With DFT-LDA, we obtain for a Va_V[0] center in VCr4Al (F-43m, #216) (24-atom supercell) a density of states N(E) averaged over approximately EF ± 0.4 eV of 0.838 states/eV per atom.
With PBEsol+DMFT, we obtain for the ordered W0.5Mo0.5GeSi (1 1 0) surface (P4/mmm, #123) (9.2 Å thick) a calculated VBM–CBM gap of 0.0 eV.
With GGA-PBEsol, we obtain for a Ge_Si center in Nb4AlSiC2 (P-6m2, #187) (1 of 4 replaced) a substitutional energy of 0.1 eV.
Calculations on VTaCSi (P-3m1, #164) with r2SCAN meta-GGA yield a density of states N(E) averaged over approximately EF ± 0.4 eV of 0.405 states/eV per atom.
With r2SCAN+D3(BJ)+SOC, we obtain for the AuCu5 (1 0 0) surface (Cmmm, #65) (11.0 Å thick) (remark: doubtful: it includes the strain energy of another functional's geometry) a surface energy per unit area of 2.1 J/m².
With r2SCAN meta-GGA, we obtain for Fe3GaAl (R-3m) a density of states N(E) averaged over approximately EF ± 0.4 eV of 0.518 states/eV per atom, a spin polarization near the Fermi level of -36.54 % and a maximum atom-resolved spin moment of 2.247 μ_B.
With HSE06 hybrid DFT, we obtain for the Ti2Nb (0 0 1) surface (I4/mmm, #139) (8.7 Å thick) a density of states N(E) averaged over approximately EF ± 0.2 eV of 1.099 states/eV per atom.
Calculations on a Br_Cl center (2-fold site) in tetragonal perovskite cesium strontium chloride (1 of 18 replaced) with MACE-MPA-0 (machine-learned potential) yield a substitutional energy of 0.4 eV.
Calculations on Zr substituting for Nb (site 3 of 3) in 4H-NbSe2 (P-6m2) (1 in 12) with HSE06+D3(BJ) yield a density of states N(E) averaged over approximately EF ± 0.4 eV of 0.594 states/eV per atom.
With PBEsol+DMFT, we obtain for a v_Cr[0] center in LuCr4Al8 (I4/mmm, #139) (26-atom supercell) a largest screened d-shell local moment in the paramagnetic phase of 1.631 μ_B and a maximum equal-time d-shell moment of 2.554 μ_B.
Calculations on a Ti_Co[0] center (8-fold site) in Ti2Co4Al3 (P-3m1, #164) (36-atom supercell) with HSE06 hybrid DFT yield a density of states N(E) averaged over approximately EF ± 0.4 eV of 0.238 states/eV per atom, a spin polarization near the Fermi level of 68.86 %, a net spin magnetisation per cell of 20.99 μ_B and a maximum atom-resolved spin moment of 1.672 μ_B.
With HSE06 hybrid DFT, we obtain for LaCu2Si2 (Fmmm, #69) a density of states N(E) averaged over approximately EF ± 0.4 eV of 0.220 states/eV per atom, a modulus of rigidity (Hill average) of 76.12 GPa, a VRH-averaged elastic modulus E of 185.0 GPa, a VRH Poisson's ratio of 0.215, a longitudinal sound velocity vl (polycrystalline) of 5.798 km s⁻¹ and a S-wave velocity of the polycrystalline material of 3.493 km s⁻¹.
Calculations on a Be_Bi center in rhombohedral bismuth ferrite (1 of 8 replaced) with HSE06 hybrid DFT yield a calculated widest gap in the density of states around EF of 3.058 eV, a calculated HOMO-LUMO energy gap ΔEHL of 0.000 eV, a net spin magnetisation per cell of 1 μ_B and a maximum atom-resolved spin moment of 4.125 μ_B.
With optB86b-vdW, we obtain for a Cd_Mg center in MgWPt2 (P4/mmm, #123) (1 of 8 replaced) (remark: doubtful: it includes the strain energy of another functional's geometry) a substitutional energy of 0.8 eV.
With HSE06 hybrid DFT, we obtain for a 2D sheet of germanium monosulfide (remark: doubtful) a conduction band minimum below the vacuum level of 3.8 eV.
Calculations on IrRh2Co3Ni2 (C2/m, #12) with r2SCAN meta-GGA yield an E_f of 0.0 eV/atom.